First-principles data

HISS run on monoclinic Ga2O3, technetium atom occupying a gallium lattice site, Ga site in a shell of 6 O, mean radius 2.00 Å, charge states +2 and +1 with net moments of 2 μB and 3 μB respectively (remark: the carrier changes its orbital on the way; the host also self-traps holes; such barriers missed their lab check, and real ones can be far lower) finished: E_b (Marcus), hole capture, q = +1 = 0.00 eV
LAK on r2SCAN geometries run on amorphous In-Ga-Zn oxide (In:Ga:Zn = 5:1:6), O atom (bonded to 3 In and 1 Zn; 3.71 Å from the defect) at an O vacancy (charge +2; the missing O was bonded to 3 In; nearest metals In at 2.3 Å, In at 2.5 Å, In at 3.0 Å, In at 3.2 Å and In at 3.3 Å) (remark: such values missed their lab check; a learned potential made the glass; includes a lasting rearrangement of the glass) finished: nuclear quadrupole coupling constant C_Q of ¹⁷O = -1.22 MHz
optB88-vdW//rev-vdW-DF2 run on *CH₃C(O)O → *CH₂C(O)O + *H over Mo(110) (remark: not checked against measurements) finished: reaction energy with each species adsorbed separately = -0.19 eV
r2SCAN ΔSCF on r2SCAN+rVV10 geometries run on p(2×2)-O/Ir(111) (0.25 ML, fcc hollow), F atom (bonded to C; one of 3 alike) of intact adsorbed CF3COOH, areal coverage of 0.98 per square nanometer (remark: its lab check passed, but had no case like this; at best metastable, as a reacted form is lower; a bond of the surface opens) finished: BE(F 1s) relative to the Fermi edge with single-line experimental calibration = 687.01 eV
DFT (PBEsol) run on rutile TiO₂, I-4 phase, (001) film epitaxially constrained to the MoO₂ lattice, ideal rutile frame with a ≤ b (remark: not checked against measurements) finished: cell parameter a = 4.846 Å, unit-cell edge length b = 4.846 Å, c = 2.876 Å, cell volume per formula unit = 33.77 Å3
r2SCAN + Boltzmann transport with a constant mean free path run on LaIr3 [R-3m], r2SCAN structure (remark: this method missed its lab check) finished: Hall carrier density at 295 K from the absolute value of the average Hall coefficient = 3.84 ×10²² cm⁻³, Hall mobility per nm of mean free path at 295 K = 0.973 cm²/(V s)
ωB97M-V//ωB97X-D3(BJ) run on the gas-phase dissociation Co(acac)3⁻ → Co(acac)2 + acac⁻, acac: acetylacetonato (remark: not checked against measurements) finished: reaction energy for dissociation at 0 K = 1.30 eV
r2SCAN+rVV10 run on zinc-blende-type AlN alloyed with Y at a cation fraction of 33.3%, 0 GPa, Al₃₂Y₁₆N₄₈ quasirandom supercell, single configuration finished: volume per cation = 25.13 Å3
HSE06 on r2SCAN geometries run on amorphous InGaZnO4 (cooled at 3 K/ps), O atom (bonded to 2 In and 1 Ga at 1.88 to 2.20 Å), defect-free, quenched sample 4 (remark: such values missed their lab check; a learned potential made the glass) finished: nuclear quadrupole coupling constant C_Q of ¹⁷O = 5.81 MHz
DFT (PBEsol) run on gallium-doped Al₀.₆₇Sc₀.₃₃N, rocksalt phase, doping level 8.33% of cation sites, 0 GPa, Al₂₈Sc₁₆Ga₄N₄₈ quasirandom supercell, single configuration (remark: the same calculation in r2SCAN+rVV10 missed its lab check) finished: energy relative to the wurtzite phase = 70.3 meV per formula unit
HSE06 hybrid DFT run on Si2ON2 [Cmc21], interstitial Pd, with the pure elements as reservoirs (remark: a lower state may be missing; a hybrid suits this metal reservoir poorly; not checked against measurements) finished: defect formation enthalpy with the Fermi energy at midgap = 2.59 eV, equilibrium charge state for a mid-gap Fermi level = 0.00 e, E_form at the VBM (q = +2) = -0.38 eV, E_form at the VBM (q = +1) = 0.09 eV, E_form at the VBM (q = 0) = 2.59 eV, E_form at the VBM (q = -2) = 13.24 eV
harmonic transition-state theory on rev-vdW-DF2 run on AlI dissociation step on Al-terminated Al₃Ti(110) (AlI(a) → Al(a) + I(a)) (remark: this method missed its lab check on barriers) finished: log10(k_f/s⁻¹) at 200 °C = 6.9, log10(k_f/s⁻¹) at 300 °C = 7.9, log10(k_f/s⁻¹) at 400 °C = 8.6, log10 k_b (s⁻¹ per site, unit coverages) at 300 °C = 9.0, log10 of the reaction probability per gas-surface collision at 300 °C = 0.0
r2SCAN-D4//ωB97X-D3(BJ) run on gas-phase electron-impact dissociative ionization e + CuH₂ → CuH⁺ + H + 2e (remark: not checked against measurements) finished: thermochemical onset at 0 K = 11.06 eV
r2SCAN ΔSCF on r2SCAN+rVV10 geometries run on α-cristobalite SiO₂(101) with 4.9 Q³ silanols/nm², O atom (in C6H18N3O3Sn; bonded to O and C; accepting an H bond from O) of the adsorbed product of the step O-Sn(NMe2)3* + O3 → O-Sn(NMe2)2(NMeCH2-OOOH)* (earlier: Sn(NMe2)4 binds at O-H and loses NMe2 as HNMe2), areal coverage of 0.61 per square nanometer (remark: not checked against measurements; the product may have lower forms; less sure, as electrons probably drifted into a level that the hole pulls down) finished: O 1s XPS chemical shift referenced to the O-bonded O atom of gas-phase O₃ = -2.47 eV, final-state effect on the oxygen 1s core-level shift from oxygen bonded to another O atom in an isolated O₃ molecule = -1.94 eV
DFT-LDA run on polar orthorhombic Hf₀.₅Zr₀.₅O₂ (space group 29) with cation-site Tb at 12.5% and compensating O vacancies on 3.12% of the O sublattice, 0 GPa, Hf₁₄Zr₁₄Tb₄O₆₂ quasirandom supercell, single configuration, single domain, 1-axis on the long axis, 3-axis on the polarization vector as defined from cubic fluorite (remark: not checked against measurements) finished: 31 component of the piezoelectric strain tensor d = 3.7 pm/V, 32 component of the piezoelectric strain tensor d = -3.6 pm/V, 15 component of the piezoelectric strain tensor d = 4.7 pm/V, 24 component of the piezoelectric strain tensor d = 13.7 pm/V
DFT (PBEsol) run on bixbyite In₂O₃ [Ia-3], diffusion of interstitial manganese, path: the lowest for long-range travel, charge +2 (remark: the supercell may bias an open shell's anisotropy; not checked against measurements) finished: minimum eigenvalue of ΔP_ij = P_ij(saddle) − ⟨P_ij(ground state)⟩, averaged over orientations, P being the elastic dipole tensor (positive for expansion) = -0.1 eV, middle principal value of the elastic dipole difference between the transition state and the orientational average of the ground state, positive for expansion = 7.7 eV, largest eigenvalue of ΔP_ij = P_ij(saddle) − ⟨P_ij(ground state)⟩ averaged over orientations (positive for lattice expansion) = 9.9 eV
HSE06 hybrid DFT run on interstitial H near the interface of nitrided SiO2 on 4H-SiC(11-20), 1.5 Å into the amorphous SiO2 from interface 2, bonded to 1 N at charge +1, bonded to 1 Si at charge -1 (remark: one site in one model; shallow levels aren't counted; its depth differs with its charge) finished: most stable defect charge state at the valence-band edge of 4H-SiC = 1 e, most stable charge state when E_F lies at the CBM of 4H-SiC = -1 e
scalar-relativistic PBE0 run on isolated neutral Cd–Lu atom pair, head-on impact, CM-frame energies, lowest electronic state obtained (remark: not checked against measurements) finished: r_min(E = 1000 eV) = 0.723 Å, r_min(E = 3000 eV) = 0.533 Å
ωB97M-V//ωB97X-D3(BJ) run on gaseous Ru(CO)3(tBu-dad), name: tricarbonyl(1,4-di-tert-butyl-1,4-diazabutadiene)ruthenium finished: N 2p weight in the excess-electron MO of the relaxed anion = 46 %, C 2p weight in the excess-electron MO of the relaxed anion = 35 %, Ru 4d weight in the excess-electron MO of the relaxed anion = 9 %, root-mean-square (RMS) radius of the orbital occupied by the extra electron in the geometry-optimized anion = 2.1 Å
transition-state theory on r2SCAN+rVV10 run on one Ne atom on pristine 2D SiO₂ (freestanding hexagonal bilayer) (remark: not checked against measurements; rough, by a factor of ten or more; no tunnelling) finished: log10 of the permeation rate per pore in s⁻¹ from the gas at 1 bar and 25 °C = 4.4, log10 of the frequency factor in s⁻¹ for passage through a single pore from the gas at 1 bar, 25 °C = 6.2, log10 of the permeation rate per pore in s⁻¹ from the gas at 1 bar and 400 °C = 5.6, log10 of the frequency factor in s⁻¹ for passage through a single pore from the gas at 1 bar, 400 °C = 6.4
a collision-limit estimate on ωB97M(2)//PBE0-D3(BJ) run on gas-phase reaction SnF4(py) → SnF4 + pyridine, py: pyridine (remark: not checked against measurements) finished: upper limit of log10 k∞ (k∞ in s⁻¹) at 200 °C = 4.0, upper limit of log10 k∞ (k∞ in s⁻¹) at 300 °C = 6.5, upper limit of log10 k∞ (k∞ in s⁻¹) at 400 °C = 8.2
ωB97M-V//PBE0-D3(BJ) run on gas-phase reaction Hf(nBu)Cl3 → HfHCl3 + C4H8, C4H8: 1-butene (remark: not checked against measurements) finished: ΔH_rxn at 298 K = 128.0 kJ mol⁻¹, ΔG (298 K, 1 bar) = 80 kJ mol⁻¹, ΔG (500 K, 1 bar) = 44 kJ mol⁻¹, ΔG (700 K, 1 bar) = 8 kJ mol⁻¹
(RPA+rSE)@PBEsol//r2SCAN+rVV10 run on α-MoO₃(010) (initially bare) after replacement of 5.4 O/nm² with 2 F per O, reaction O(surface) + 2 HF(g) → 2 F(surface) + H2O(g), 1.29 nm² slab cell (remark: not checked against measurements; a rebuilt layer, which a real surface needn't reach; rSE may overbind here; the slab may be too thin) finished: mean energy change of the reaction on going from zero to this coverage = -0.50 eV
G0W0 from r2SCAN + r2SCAN relaxation energies run on diamond (C), argon at an interstitial site (Arᵢ) (remark: the carriers may be the host's own; a lower state may be missing; an unsure finite-size correction; the host's gap may be too narrow; not converged with the cell's size; not checked against measurements) finished: E(2+/+) - E_VBM = 1.10 eV